Relaxed structures from a DFT study of interstitial B at the coincidence interface of Si-terminated CoSi2(111) with N-terminated wurtzite AlN(000-1)

They can include metastable forms and reference structures, such as a clean host or a free molecule. Learned potentials proposed many of the starting structures, and made any amorphous part.

A slab (Al52BCo36N52Si72, net moment 5 μB), relaxed in r2SCAN with the first 53 atoms held:
213
Lattice="11.2757 0 0 -5.6379 9.765 0 0 0 33.66" pbc="T T F"
N 0.176 6.709 13.651
N 9.715 0.719 13.846
N 4.488 2.232 13.799
N 7.559 2.936 13.782
N -0.649 3.712 13.794
N 2.351 4.533 13.793
N 5.415 5.24 13.789
N -2.798 5.924 13.778
N 3.19 7.514 13.79
N 6.253 8.213 13.85
N -2.012 8.928 13.806
N 0.988 9.7 13.783
N 1.488 1.466 13.862
Al 6.229 1.706 14.346
Al 3.259 0.918 14.441
Al 9.303 2.517 14.44
Al 4.09 4 14.354
Al 7.144 4.7 14.353
Al -1.04 5.482 14.376
Al 1.856 6.281 14.371
Al 4.889 6.96 14.434
Al -0.272 8.388 14.364
Al 1.117 3.248 14.46
Al -3.301 7.631 14.463
Al 2.716 9.279 14.459
Al 0.179 0.21 14.569
Si 2.111 7.807 16.637
Si -1.71 7.852 16.642
Si 2.057 1.276 16.737
Si 9.616 1.294 16.721
Si 0.177 4.501 16.654
Si 5.817 7.832 16.716
Si 5.848 1.311 16.752
Si 3.943 4.515 16.758
Si 7.682 4.557 16.756
Co 0.189 6.721 16.759
Co 0.189 0.208 17.189
Co 3.943 0.233 17.203
Co 7.775 0.165 17.151
Co -1.701 3.445 17.211
Co 1.996 3.418 17.222
Co 3.966 6.725 17.178
Co -3.564 6.808 17.154
Co 5.824 3.458 17.36
Si -1.681 5.663 17.95
Si 2.048 5.628 17.963
Si 0.211 8.884 17.974
Si 7.712 2.344 18.084
Si 0.158 2.354 18.128
Si 3.924 2.384 18.12
Si 5.842 5.656 18.052
Si -3.567 8.929 18.094
Si 3.972 8.88 18.094
B 5.816 3.46 6.194
N 6.171 2.013 6.441
N 4.373 3.879 6.443
N 6.889 4.497 6.438
N 3.183 0.892 6.528
N 9.358 2.474 6.529
N -1.152 5.448 6.522
N 4.898 7.025 6.515
N -0.258 8.507 6.523
N 0.175 0.207 6.617
N 1.148 3.217 6.583
N 1.941 6.198 6.569
N -3.338 7.625 6.589
N 2.721 9.313 6.59
Al 6.573 0.071 6.846
Al -2.901 5.813 6.843
Al -0.667 3.73 6.899
Al 2.53 4.437 6.865
Al 0.114 6.737 6.865
Al 3.225 7.524 6.943
Al -1.989 8.949 6.904
Al 9.727 0.784 6.966
Al 1.532 1.416 6.97
Al 6.185 8.193 6.961
Al 4.383 2.074 7.061
Al 7.728 2.908 7.057
Al 5.345 5.4 7.057
N 6.681 0.03 8.816
N 2.407 4.457 8.809
N -2.913 5.933 8.812
N 0.201 6.714 8.847
N 9.732 0.692 8.911
N 1.466 1.46 8.914
N -0.632 3.705 8.882
N 3.184 7.509 8.886
N 6.254 8.236 8.907
N -2.021 8.929 8.886
N 4.499 2.195 8.955
N 7.576 2.963 8.952
N 5.373 5.241 8.951
Al -1.126 5.46 9.293
Al -0.252 8.481 9.298
Al 3.192 0.913 9.421
Al 9.338 2.464 9.41
Al 1.079 3.22 9.41
Al 7.107 4.71 9.447
Al 1.919 6.217 9.365
Al 4.927 7.01 9.422
Al -3.303 7.688 9.41
Al 2.754 9.256 9.412
Al 0.181 0.21 9.455
Al 6.25 1.73 9.451
Al 4.101 3.96 9.453
N 9.314 2.46 11.348
N 1.082 3.22 11.344
N -1.127 5.455 11.255
N 1.93 6.219 11.286
N -3.304 7.692 11.343
N -0.261 8.482 11.263
N 2.763 9.249 11.34
N 0.181 0.21 11.383
N 3.201 0.939 11.362
N 6.242 1.712 11.365
N 4.083 3.975 11.365
N 7.123 4.711 11.36
N 4.937 6.996 11.354
Al 0.173 6.718 11.748
Al -0.663 3.725 11.846
Al 9.722 0.713 11.909
Al 1.481 1.461 11.917
Al 4.495 2.206 11.873
Al 7.572 2.95 11.862
Al 2.349 4.493 11.88
Al 5.391 5.241 11.869
Al -2.829 5.951 11.861
Al 3.196 7.495 11.858
Al 6.253 8.223 11.913
Al -1.994 8.942 11.853
Al 1.019 9.71 11.863
Si 7.717 0.202 19.549
Si -3.569 6.734 19.539
Si 0.19 6.722 19.491
Si 3.954 6.72 19.546
Si 0.188 0.207 19.578
Si 3.945 0.217 19.566
Si -1.698 3.458 19.564
Si 2.054 3.458 19.577
Si 5.826 3.465 19.633
Co -1.668 5.651 20.227
Co 2.048 5.651 20.236
Co 0.193 8.866 20.238
Co 7.715 2.363 20.342
Co 5.833 5.652 20.324
Co -3.567 8.893 20.34
Co 3.948 8.885 20.337
Co 0.18 2.375 20.362
Co 3.935 2.376 20.364
Si 2.064 1.292 21.113
Si 5.828 1.271 21.08
Si 9.584 1.286 21.109
Si 0.188 4.559 21.082
Si 3.934 4.569 21.072
Si 7.727 4.56 21.065
Si -1.682 7.802 21.082
Si 2.066 7.8 21.084
Si 5.83 7.806 21.099
Si 7.716 2.376 22.643
Si -1.677 5.64 22.571
Si 2.069 5.639 22.577
Si 5.836 5.638 22.631
Si -3.557 8.889 22.646
Si 0.198 8.881 22.578
Si 3.954 8.886 22.645
Si 0.195 2.381 22.661
Si 3.953 2.378 22.658
Co 2.074 1.294 23.409
Co 5.835 1.279 23.376
Co 9.592 1.29 23.406
Co 0.196 4.562 23.372
Co 3.945 4.56 23.369
Co 7.726 4.556 23.363
Co -1.673 7.799 23.372
Co 2.068 7.799 23.375
Co 5.837 7.805 23.397
Si 5.836 3.466 24.138
Si 0.196 0.206 24.169
Si 3.959 0.199 24.159
Si 7.709 0.198 24.16
Si -1.679 3.472 24.153
Si 2.071 3.476 24.158
Si -3.551 6.719 24.153
Si 0.197 6.721 24.163
Si 3.949 6.722 24.154
Si 2.078 1.293 25.706
Si 5.837 1.289 25.679
Si 9.595 1.292 25.703
Si 0.198 4.554 25.677
Si 3.953 4.552 25.674
Si 7.72 4.552 25.669
Si -1.676 7.802 25.676
Si 2.074 7.802 25.678
Si 5.837 7.804 25.697
Co 3.96 0.207 26.448
Co 7.715 0.208 26.448
Co -1.681 3.466 26.441
Co 2.079 3.467 26.446
Co 5.838 3.465 26.426
Co -3.557 6.718 26.442
Co 3.957 6.718 26.442
Co 0.2 0.208 26.455
Co 0.2 6.719 26.456
Si 0.198 2.386 27.1
Si 3.964 2.383 27.089
Si 7.712 2.383 27.088
Si -1.68 5.633 27.104
Si 2.079 5.635 27.106
Si 5.838 5.629 27.087
Si -3.554 8.883 27.102
Si 0.2 8.886 27.109
Si 3.953 8.884 27.103

A slab (Al52BCo36N52Si72, net moment 5 μB), relaxed in r2SCAN with the first 53 atoms held:
213
Lattice="11.2757 0 0 -5.6379 9.765 0 0 0 33.66" pbc="T T F"
N 0.176 6.709 13.651
N 9.715 0.719 13.846
N 4.488 2.232 13.799
N 7.559 2.936 13.782
N -0.649 3.712 13.794
N 2.351 4.533 13.793
N 5.415 5.24 13.789
N -2.798 5.924 13.778
N 3.19 7.514 13.79
N 6.253 8.213 13.85
N -2.012 8.928 13.806
N 0.988 9.7 13.783
N 1.488 1.466 13.862
Al 6.229 1.706 14.346
Al 3.259 0.918 14.441
Al 9.303 2.517 14.44
Al 4.09 4 14.354
Al 7.144 4.7 14.353
Al -1.04 5.482 14.376
Al 1.856 6.281 14.371
Al 4.889 6.96 14.434
Al -0.272 8.388 14.364
Al 1.117 3.248 14.46
Al -3.301 7.631 14.463
Al 2.716 9.279 14.459
Al 0.179 0.21 14.569
Si 2.111 7.807 16.637
Si -1.71 7.852 16.642
Si 2.057 1.276 16.737
Si 9.616 1.294 16.721
Si 0.177 4.501 16.654
Si 5.817 7.832 16.716
Si 5.848 1.311 16.752
Si 3.943 4.515 16.758
Si 7.682 4.557 16.756
Co 0.189 6.721 16.759
Co 0.189 0.208 17.189
Co 3.943 0.233 17.203
Co 7.775 0.165 17.151
Co -1.701 3.445 17.211
Co 1.996 3.418 17.222
Co 3.966 6.725 17.178
Co -3.564 6.808 17.154
Co 5.824 3.458 17.36
Si -1.681 5.663 17.95
Si 2.048 5.628 17.963
Si 0.211 8.884 17.974
Si 7.712 2.344 18.084
Si 0.158 2.354 18.128
Si 3.924 2.384 18.12
Si 5.842 5.656 18.052
Si -3.567 8.929 18.094
Si 3.972 8.88 18.094
B 2.785 2.718 6.189
N 3.149 1.267 6.438
N 1.349 3.127 6.431
N 3.861 3.757 6.44
N 0.16 0.141 6.517
N 6.329 1.729 6.534
N -1.085 5.454 6.508
N 4.908 6.886 6.525
N 9.397 2.476 6.598
N 7.087 4.701 6.584
N 1.865 6.286 6.583
N -3.291 7.765 6.569
N -0.314 8.56 6.564
N 2.783 9.228 6.627
Al -0.523 3.759 6.84
Al 6.662 0.004 6.94
Al 5.262 5.146 6.861
Al -2.788 5.955 6.901
Al 0.137 6.77 6.883
Al 3.216 7.431 6.929
Al 6.156 8.174 6.907
Al -2.025 9.14 6.86
Al 9.79 0.674 6.969
Al 7.592 2.924 6.965
Al 1.351 1.331 7.057
Al 4.699 2.178 7.061
Al 2.301 4.638 7.064
N -0.622 3.679 8.813
N 5.361 5.151 8.834
N -2.881 5.975 8.845
N -2.038 9.025 8.818
N 9.714 0.711 8.91
N 1.467 1.444 8.947
N 7.606 2.982 8.907
N 2.347 4.48 8.948
N 0.151 6.753 8.892
N 3.223 7.501 8.903
N 6.252 8.191 8.887
N 1.061 9.724 8.904
N 4.532 2.202 8.956
Al -1.118 5.45 9.298
Al -0.286 8.499 9.349
Al 0.17 0.17 9.429
Al 6.291 1.714 9.416
Al 9.335 2.469 9.419
Al 7.112 4.719 9.398
Al 1.897 6.265 9.375
Al 4.949 6.942 9.358
Al -3.3 7.726 9.393
Al 2.781 9.23 9.439
Al 3.202 0.972 9.459
Al 1.068 3.201 9.452
Al 4.074 3.952 9.456
N 9.316 2.464 11.347
N 7.121 4.716 11.33
N -1.123 5.436 11.256
N 1.919 6.242 11.305
N 4.95 6.964 11.326
N -3.292 7.71 11.33
N -0.29 8.492 11.29
N 0.177 0.196 11.371
N 3.205 0.952 11.376
N 6.257 1.716 11.352
N 1.064 3.209 11.367
N 4.085 3.974 11.37
N 2.778 9.243 11.361
Al 0.164 6.722 11.749
Al -2.829 5.955 11.841
Al 9.726 0.71 11.909
Al 1.471 1.452 11.919
Al 4.512 2.213 11.874
Al 7.572 2.958 11.856
Al -0.668 3.721 11.87
Al 2.342 4.502 11.864
Al 5.394 5.23 11.871
Al 3.212 7.486 11.851
Al 6.249 8.208 11.894
Al -2.004 8.956 11.88
Al 1.025 9.711 11.854
Si 7.717 0.202 19.549
Si -3.569 6.734 19.539
Si 0.19 6.722 19.491
Si 3.954 6.72 19.546
Si 0.188 0.207 19.578
Si 3.945 0.217 19.566
Si -1.698 3.458 19.564
Si 2.054 3.458 19.577
Si 5.826 3.465 19.633
Co -1.668 5.651 20.227
Co 2.048 5.651 20.236
Co 0.193 8.866 20.238
Co 7.715 2.363 20.342
Co 5.833 5.652 20.324
Co -3.567 8.893 20.34
Co 3.947 8.885 20.337
Co 0.18 2.375 20.362
Co 3.935 2.376 20.364
Si 2.064 1.292 21.113
Si 5.828 1.271 21.08
Si 9.584 1.286 21.109
Si 0.188 4.559 21.082
Si 3.934 4.569 21.071
Si 7.727 4.56 21.065
Si -1.682 7.802 21.082
Si 2.066 7.8 21.084
Si 5.83 7.806 21.099
Si 7.716 2.376 22.643
Si -1.677 5.64 22.571
Si 2.068 5.639 22.577
Si 5.836 5.638 22.631
Si -3.557 8.889 22.646
Si 0.198 8.881 22.578
Si 3.954 8.886 22.645
Si 0.195 2.381 22.661
Si 3.953 2.378 22.658
Co 2.074 1.294 23.409
Co 5.835 1.279 23.376
Co 9.592 1.29 23.405
Co 0.196 4.562 23.372
Co 3.945 4.56 23.369
Co 7.726 4.556 23.363
Co -1.673 7.799 23.372
Co 2.068 7.799 23.375
Co 5.837 7.805 23.397
Si 5.836 3.466 24.138
Si 0.196 0.206 24.169
Si 3.959 0.199 24.159
Si 7.709 0.198 24.16
Si -1.679 3.472 24.153
Si 2.071 3.476 24.158
Si -3.551 6.719 24.153
Si 0.197 6.721 24.163
Si 3.949 6.722 24.154
Si 2.078 1.293 25.706
Si 5.837 1.288 25.679
Si 9.595 1.292 25.703
Si 0.198 4.554 25.677
Si 3.953 4.552 25.674
Si 7.72 4.552 25.669
Si -1.676 7.802 25.676
Si 2.074 7.802 25.678
Si 5.837 7.804 25.697
Co 3.96 0.207 26.448
Co 7.715 0.208 26.448
Co -1.681 3.466 26.441
Co 2.079 3.467 26.446
Co 5.837 3.465 26.426
Co -3.557 6.717 26.442
Co 3.957 6.718 26.442
Co 0.2 0.208 26.455
Co 0.2 6.719 26.456
Si 0.198 2.386 27.1
Si 3.963 2.382 27.089
Si 7.712 2.383 27.088
Si -1.68 5.633 27.103
Si 2.079 5.635 27.106
Si 5.838 5.629 27.087
Si -3.554 8.883 27.102
Si 0.2 8.886 27.109
Si 3.953 8.884 27.103

A slab (Al52BCo36N52Si72, net moment 5 μB), relaxed in r2SCAN with the first 53 atoms held:
213
Lattice="11.2757 0 0 -5.6379 9.765 0 0 0 33.66" pbc="T T F"
N 0.176 6.709 13.651
N 9.715 0.719 13.846
N 4.488 2.232 13.799
N 7.559 2.936 13.782
N -0.649 3.712 13.794
N 2.351 4.533 13.793
N 5.415 5.24 13.789
N -2.798 5.924 13.778
N 3.19 7.514 13.79
N 6.253 8.213 13.85
N -2.012 8.928 13.806
N 0.988 9.7 13.783
N 1.488 1.466 13.862
Al 6.229 1.706 14.346
Al 3.259 0.918 14.441
Al 9.303 2.517 14.44
Al 4.09 4 14.354
Al 7.144 4.7 14.353
Al -1.04 5.482 14.376
Al 1.856 6.281 14.371
Al 4.889 6.96 14.434
Al -0.272 8.388 14.364
Al 1.117 3.248 14.46
Al -3.301 7.631 14.463
Al 2.716 9.279 14.459
Al 0.179 0.21 14.569
Si 2.111 7.807 16.637
Si -1.71 7.852 16.642
Si 2.057 1.276 16.737
Si 9.616 1.294 16.721
Si 0.177 4.501 16.654
Si 5.817 7.832 16.716
Si 5.848 1.311 16.752
Si 3.943 4.515 16.758
Si 7.682 4.557 16.756
Co 0.189 6.721 16.759
Co 0.189 0.208 17.189
Co 3.943 0.233 17.203
Co 7.775 0.165 17.151
Co -1.701 3.445 17.211
Co 1.996 3.418 17.222
Co 3.966 6.725 17.178
Co -3.564 6.808 17.154
Co 5.824 3.458 17.36
Si -1.681 5.663 17.95
Si 2.048 5.628 17.963
Si 0.211 8.884 17.974
Si 7.712 2.344 18.084
Si 0.158 2.354 18.128
Si 3.924 2.384 18.12
Si 5.842 5.656 18.052
Si -3.567 8.929 18.094
Si 3.972 8.88 18.094
B 1.482 7.986 6.186
N 1.848 6.526 6.433
N 0.046 8.392 6.43
N 2.557 9.019 6.428
N 3.245 0.955 6.486
N 9.238 2.381 6.518
N -1.141 5.398 6.534
N 5.031 6.984 6.512
N 0.147 0.199 6.575
N 6.197 1.786 6.564
N 1.045 3.258 6.563
N 4.02 4.057 6.587
N 7.12 4.718 6.631
N -3.183 7.737 6.586
Al -1.841 9.03 6.835
Al 9.602 0.65 6.856
Al 1.55 1.448 6.908
Al 4.48 2.231 6.907
Al 7.549 2.916 6.928
Al -0.786 3.658 6.896
Al 2.279 4.647 6.86
Al 5.382 5.283 6.966
Al -2.792 5.938 6.956
Al 0.044 6.601 7.046
Al 3.406 7.446 7.043
Al 6.291 8.187 6.951
Al 6.637 0.148 7.051
N 9.705 0.64 8.825
N 2.324 4.514 8.807
N -1.94 8.953 8.811
N 1.461 1.463 8.854
N 4.477 2.253 8.903
N 7.556 2.984 8.916
N -0.673 3.669 8.876
N 5.388 5.216 8.915
N -2.877 5.972 8.898
N 0.171 6.71 8.937
N 3.243 7.474 8.933
N 6.297 8.246 8.893
N 1.045 9.749 8.94
Al 3.211 0.952 9.341
Al 9.291 2.423 9.349
Al 0.172 0.214 9.413
Al 6.222 1.757 9.397
Al 1.051 3.213 9.391
Al 4.06 3.988 9.406
Al 7.118 4.713 9.439
Al -1.134 5.418 9.372
Al 1.92 6.243 9.421
Al 4.992 6.986 9.422
Al -3.257 7.732 9.412
Al -0.245 8.476 9.423
Al 2.774 9.219 9.448
N 3.202 0.944 11.319
N 6.231 1.722 11.346
N 9.301 2.438 11.319
N 1.075 3.214 11.329
N 4.068 3.989 11.343
N -1.124 5.433 11.295
N 1.93 6.229 11.318
N -3.285 7.716 11.341
N -0.272 8.478 11.323
N 0.178 0.215 11.354
N 7.123 4.714 11.36
N 4.964 6.99 11.353
N 2.776 9.24 11.359
Al 7.565 2.948 11.848
Al -0.674 3.696 11.847
Al 0.169 6.708 11.774
Al 9.725 0.711 11.912
Al 1.484 1.459 11.9
Al 4.49 2.218 11.85
Al 2.342 4.489 11.879
Al 5.392 5.232 11.867
Al -2.834 5.957 11.858
Al 3.218 7.489 11.867
Al 6.263 8.232 11.907
Al -1.999 8.966 11.878
Al 1.025 9.727 11.858
Si 7.716 0.202 19.549
Si -3.569 6.734 19.539
Si 0.19 6.722 19.491
Si 3.954 6.72 19.546
Si 0.188 0.207 19.579
Si 3.945 0.217 19.567
Si -1.698 3.458 19.564
Si 2.054 3.458 19.577
Si 5.826 3.465 19.633
Co -1.668 5.651 20.227
Co 2.048 5.651 20.236
Co 0.193 8.866 20.238
Co 7.715 2.363 20.342
Co 5.833 5.652 20.324
Co -3.567 8.893 20.34
Co 3.947 8.885 20.337
Co 0.18 2.375 20.362
Co 3.935 2.376 20.364
Si 2.064 1.292 21.113
Si 5.828 1.271 21.08
Si 9.584 1.286 21.109
Si 0.188 4.559 21.082
Si 3.934 4.569 21.072
Si 7.727 4.56 21.065
Si -1.682 7.802 21.082
Si 2.066 7.8 21.084
Si 5.83 7.806 21.099
Si 7.716 2.376 22.643
Si -1.677 5.64 22.571
Si 2.068 5.639 22.577
Si 5.835 5.638 22.631
Si -3.557 8.889 22.646
Si 0.198 8.881 22.578
Si 3.954 8.886 22.645
Si 0.195 2.381 22.661
Si 3.953 2.378 22.658
Co 2.074 1.294 23.409
Co 5.835 1.279 23.376
Co 9.591 1.29 23.406
Co 0.196 4.562 23.373
Co 3.945 4.56 23.369
Co 7.726 4.556 23.363
Co -1.673 7.799 23.372
Co 2.068 7.799 23.375
Co 5.837 7.805 23.397
Si 5.836 3.466 24.138
Si 0.196 0.206 24.169
Si 3.959 0.199 24.16
Si 7.709 0.198 24.16
Si -1.679 3.472 24.153
Si 2.071 3.476 24.158
Si -3.551 6.719 24.153
Si 0.197 6.721 24.163
Si 3.948 6.722 24.154
Si 2.078 1.293 25.706
Si 5.837 1.288 25.679
Si 9.595 1.292 25.703
Si 0.198 4.554 25.677
Si 3.953 4.552 25.674
Si 7.719 4.552 25.669
Si -1.676 7.802 25.676
Si 2.074 7.802 25.678
Si 5.837 7.804 25.697
Co 3.96 0.207 26.448
Co 7.715 0.208 26.448
Co -1.681 3.466 26.441
Co 2.079 3.467 26.446
Co 5.837 3.465 26.426
Co -3.557 6.717 26.442
Co 3.957 6.718 26.442
Co 0.2 0.208 26.455
Co 0.2 6.719 26.456
Si 0.198 2.386 27.1
Si 3.963 2.382 27.089
Si 7.712 2.383 27.088
Si -1.68 5.633 27.104
Si 2.079 5.635 27.106
Si 5.838 5.629 27.087
Si -3.554 8.883 27.102
Si 0.2 8.886 27.109
Si 3.953 8.884 27.103

A slab (Al52BCo36N52Si72, net moment 8 μB), relaxed in r2SCAN with the first 53 atoms held:
213
Lattice="11.2757 0 0 -5.6379 9.765 0 0 0 33.66" pbc="T T F"
N 0.176 6.709 13.651
N 9.715 0.719 13.846
N 4.488 2.232 13.799
N 7.559 2.936 13.782
N -0.649 3.712 13.794
N 2.351 4.533 13.793
N 5.415 5.24 13.789
N -2.798 5.924 13.778
N 3.19 7.514 13.79
N 6.253 8.213 13.85
N -2.012 8.928 13.806
N 0.988 9.7 13.783
N 1.488 1.466 13.862
Al 6.229 1.706 14.346
Al 3.259 0.918 14.441
Al 9.303 2.517 14.44
Al 4.09 4 14.354
Al 7.144 4.7 14.353
Al -1.04 5.482 14.376
Al 1.856 6.281 14.371
Al 4.889 6.96 14.434
Al -0.272 8.388 14.364
Al 1.117 3.248 14.46
Al -3.301 7.631 14.463
Al 2.716 9.279 14.459
Al 0.179 0.21 14.569
Si 2.111 7.807 16.637
Si -1.71 7.852 16.642
Si 2.057 1.276 16.737
Si 9.616 1.294 16.721
Si 0.177 4.501 16.654
Si 5.817 7.832 16.716
Si 5.848 1.311 16.752
Si 3.943 4.515 16.758
Si 7.682 4.557 16.756
Co 0.189 6.721 16.759
Co 0.189 0.208 17.189
Co 3.943 0.233 17.203
Co 7.775 0.165 17.151
Co -1.701 3.445 17.211
Co 1.996 3.418 17.222
Co 3.966 6.725 17.178
Co -3.564 6.808 17.154
Co 5.824 3.458 17.36
Si -1.681 5.663 17.95
Si 2.048 5.628 17.963
Si 0.211 8.884 17.974
Si 7.712 2.344 18.084
Si 0.158 2.354 18.128
Si 3.924 2.384 18.12
Si 5.842 5.656 18.052
Si -3.567 8.929 18.094
Si 3.972 8.88 18.094
N 3.216 0.969 6.536
N 9.28 2.466 6.501
N -1.122 5.464 6.548
N 4.951 6.968 6.5
N -0.26 8.471 6.539
N 0.176 0.206 6.617
N 6.244 1.714 6.627
N 1.04 3.209 6.616
N 4.081 3.969 6.551
N 7.112 4.72 6.625
N 1.91 6.225 6.621
N -3.29 7.731 6.614
N 2.782 9.23 6.613
Al 9.705 0.783 6.947
Al 4.462 2.234 6.927
Al -0.749 3.72 6.897
Al 5.327 5.244 6.912
Al 0.121 6.737 6.909
Al 3.281 7.458 6.939
Al 6.202 8.172 6.949
Al -1.95 9.02 6.909
Al 1.532 1.44 6.964
Al 7.609 2.947 6.953
Al 2.391 4.451 6.957
Al -2.805 5.96 6.95
Al 1.001 9.681 6.95
N 9.731 0.691 8.893
N 1.466 1.464 8.904
N 4.524 2.202 8.908
N 7.544 2.968 8.904
N -0.668 3.696 8.882
N 2.34 4.465 8.896
N 5.394 5.22 8.902
N -2.875 5.973 8.891
N 0.197 6.716 8.888
N 3.206 7.483 8.887
N 6.26 8.24 8.896
N -2.011 8.961 8.888
N 1.062 9.745 8.892
Al -1.113 5.453 9.343
Al -0.262 8.475 9.348
Al 0.181 0.21 9.447
Al 3.212 0.951 9.394
Al 6.247 1.719 9.432
Al 9.299 2.458 9.382
Al 1.045 3.213 9.432
Al 4.093 3.964 9.385
Al 7.111 4.718 9.427
Al 1.918 6.223 9.403
Al 4.954 6.976 9.385
Al -3.296 7.723 9.428
Al 2.784 9.229 9.428
N 3.204 0.952 11.349
N 9.299 2.456 11.333
N 4.084 3.975 11.339
N -1.12 5.448 11.282
N 1.931 6.23 11.313
N 4.948 6.987 11.337
N -0.27 8.48 11.29
N 2.777 9.241 11.349
N 0.181 0.21 11.376
N 6.243 1.71 11.357
N 1.065 3.21 11.358
N 7.126 4.71 11.352
N -3.302 7.708 11.354
Al 0.175 6.718 11.764
Al 9.723 0.714 11.907
Al 1.483 1.459 11.916
Al 4.498 2.216 11.862
Al 7.564 2.951 11.86
Al -0.674 3.714 11.855
Al 2.351 4.488 11.864
Al 5.39 5.232 11.856
Al -2.831 5.955 11.854
Al 3.211 7.489 11.862
Al 6.249 8.222 11.91
Al -1.998 8.959 11.862
Al 1.026 9.71 11.857
Si -3.572 6.731 19.538
Si 0.192 6.72 19.49
Si 0.18 0.21 19.58
Si 3.945 0.219 19.565
Si 7.722 0.205 19.55
Si -1.699 3.45 19.566
Si 2.052 3.457 19.583
Si 5.827 3.463 19.637
Si 3.954 6.721 19.551
Co -1.667 5.639 20.212
Co 2.046 5.652 20.242
Co 0.202 8.87 20.224
Co 5.834 5.652 20.33
Co -3.576 8.897 20.325
Co 3.947 8.885 20.349
Co 0.178 2.374 20.373
Co 3.934 2.373 20.369
Co 7.716 2.361 20.353
Si -1.681 7.8 21.031
Si 2.061 1.289 21.134
Si 5.829 1.27 21.102
Si 9.583 1.285 21.148
Si 0.185 4.556 21.106
Si 3.933 4.568 21.075
Si 7.728 4.556 21.087
Si 2.066 7.802 21.11
Si 5.83 7.809 21.122
Si -1.682 5.629 22.54
Si 0.203 8.887 22.548
Si 2.062 5.642 22.582
Si 5.831 5.639 22.636
Si -3.576 8.897 22.617
Si 0.188 2.383 22.683
Si 3.948 2.377 22.662
Si 7.713 2.375 22.665
Si 3.948 8.887 22.667
Co -1.679 7.8 23.267
Co 2.071 1.286 23.438
Co 5.828 1.269 23.407
Co 0.182 4.57 23.406
Co 3.939 4.561 23.372
Co 7.729 4.563 23.393
Co 2.053 7.804 23.409
Co 5.84 7.807 23.428
Co 9.587 1.29 23.454
Si 5.832 3.466 24.147
Si 0.195 0.205 24.228
Si 3.953 0.213 24.172
Si 7.702 0.197 24.223
Si -1.682 3.475 24.214
Si 2.065 3.475 24.167
Si -3.568 6.714 24.166
Si 0.203 6.714 24.178
Si 3.943 6.723 24.165
Si -1.682 7.801 25.38
Si 2.091 1.27 25.735
Si 5.81 1.266 25.712
Si 9.588 1.293 25.747
Si 0.181 4.585 25.712
Si 3.947 4.553 25.681
Si 7.722 4.581 25.702
Si 2.036 7.798 25.714
Si 5.86 7.799 25.728
Co 2.07 3.466 26.45
Co 5.834 3.464 26.43
Co 3.951 6.721 26.448
Co 3.952 0.07 26.536
Co 0.195 0.207 26.542
Co 7.707 0.208 26.541
Co -1.688 3.469 26.531
Co -3.446 6.787 26.532
Co 0.072 6.79 26.552
Si 0.202 2.39 27.131
Si 3.957 2.352 27.086
Si 7.696 2.388 27.124
Si 5.859 5.644 27.085
Si 2.045 5.651 27.102
Si 3.948 8.873 27.136
Si -1.687 5.573 27.261
Si -3.615 8.915 27.259
Si 0.246 8.919 27.267
B -1.687 7.805 27.354
